Compound & Space group & System & Theory & Computed band-gap energy [eV] \\
\hline
monoclinic AlB3N4 & Pm & uniaxial [001] strain of -1% & rev-vdW-DF2 & 2.9 \\
monoclinic KNaNb2O6 & Pm & - & DFT (r2SCAN) & 2.4 \\